First-principles data

## tetragonal MnCoZn₂ (space group I4/mmm, no. 139)
SevenNet-l3i5 (machine-learned potential) results
remark: doubtful: it relaxed to a cell whose proportions differ from the given one's by over 8%; without LO-TO splitting
ω_max(Γ): 285 1/cm

## tetragonal Cs₃Au₂Br (space group P4/mmm, no. 123)
DFT (PBEsol) results
formation enthalpy: -0.75 eV atom⁻¹

## wurtzite ZnO (space group P63mc), Pd substituting for Zn, 1 in 18
r²SCAN+rVV10 results
substitution energy: 4.55 eV

## trigonal Ga₆P₅As (space group P31m, no. 157), (101̄0) surface, 17.4 Å film
r2SCAN meta-GGA results
IP: 5.40 eV

## cubic Sc₆Sn₂O (space group Fm3̄m, no. 225), point defect V_Sn⁰, 36-atom cell
SOGGA results
electronic density of states near the Fermi level (within about 0.4 eV): 1.144 states/eV per atom

## hexagonal titanium diboride, point defect Re_Ti, 1 in 8
MS0 results
electronic density of states near the Fermi level (within about 0.4 eV): 0.240 states/eV per atom

## ZrFeP (space group Pnma)
HSE06 hybrid DFT results
formation enthalpy: -0.73 eV atom⁻¹

## tetragonal CaNbPd₆ (space group P4/mmm, no. 123), point defect Mg_Ca, 1 in 4
BEEF-vdW results
substitution energy: 0.17 eV

## AgCuAl2Te4 (space group I-42m), (100) surface, 12.1 Å film
DFT (PBEsol) results
IP: 5.04 eV

## alpha′-Ag₃In (space group Pm3̄m, no. 221), point defect Rh_Ag, 1 in 24
r2SCAN meta-GGA results
a: 4.173 Å
average bond length at the dopant site (12 nearest neighbors): 2.915 Å
volume change per atom: -0.826 %

## tetragonal Sc₂PdAu (space group P4/mmm, no. 123)
DFT (PBEsol) results
electronic density of states near the Fermi level (within about 0.4 eV): 0.784 states/eV per atom

## orthorhombic SrCaGeO₄ (space group Cmcm, no. 63)
r2SCAN meta-GGA results
formation energy referenced to the I4/mmm phases of Ca₂GeO₄ and Sr₂GeO₄: 14.41 meV atom⁻¹

## orthorhombic MgHgZnS₃ (space group Imm2, no. 44), (010) surface, 4.0 Å film
HSEsol results
electron affinity χ: 3.57 eV

## orthorhombic Mg₅CrSi₆O₁₈ (space group Imm2, no. 44), close pair
HSEsol results
calculated widest DOS gap near the Fermi level E_F: 3.617 eV
calculated HOMO-LUMO energy gap ΔE_HL: 3.617 eV
cell spin magnetic moment: 8 μ_B
maximum atom-resolved spin moment: 3.315 μ_B

## tetragonal Fr₂AgAuCl₆ (space group I4/mmm, no. 139), (100) surface, 14.5 Å film
r2SCAN meta-GGA results
IP: 6.37 eV

## tetragonal NbMo₄ (space group I4/m, no. 87), point defect Ta_Nb, 1 in 5
r²SCAN+rVV10 results
substitution energy: -0.17 eV

## Ba2CdH6 (space group I4/mmm), neutral H vacancy (2-fold site), 36-atom cell
HSE06 hybrid DFT results
calculated HOMO-LUMO energy gap ΔE_HL: 0.000 eV

## zircon-type ScVO4 (space group I41/amd), Pb substituting for Sc, 12.5% Pb
r2SCAN meta-GGA results
a: 6.831 Å
unit-cell parameter c: 6.164 Å
average bond length at the dopant site (8 nearest neighbors): 2.391 Å
volume change per atom: 2.284 %

## tetragonal IrCo₄ (space group I4/mmm, no. 139)
HSE06 hybrid DFT results
calculated E_gap: 0.00 eV

## GdNbO4 (space group C2/c), Zr substituting for Nb, 1 in 4
r2SCAN meta-GGA results
cell spin magnetic moment: 27 μ_B
maximum atom-resolved spin moment: 6.743 μ_B

## rhombohedral KNaLiLaI₆ (space group R3, no. 146)
B1WC results
mean atomic volume: 40.0 A^3/atom

## monoclinic Cd₂Zn₆Se₅STe₂ (space group Cm, no. 8)
HSE06 hybrid DFT results
mean atomic volume: 25.5 A^3/atom

## trigonal NiSnSb₂ (space group P3m1, no. 156)
SevenNet-0 (machine-learned potential) results
remark: doubtful: it relaxed to a cell whose proportions differ from the given one's by over 8%
shear modulus (VRH average): 5.78 GPa
VRH-averaged elastic modulus E: 16.71 GPa
second-order elastic constant C11: 64.40 GPa
second-order elastic constant C12: 47.35 GPa
second-order elastic constant C13: 41.73 GPa
second-order elastic constant C33: 61.75 GPa

## monoclinic La₃IrPt (space group C2/m, no. 12), (100) surface, 14.2 Å film
DFT (PBEsol) results
electronic density of states near the Fermi level (within about 0.2 eV): 0.717 states/eV per atom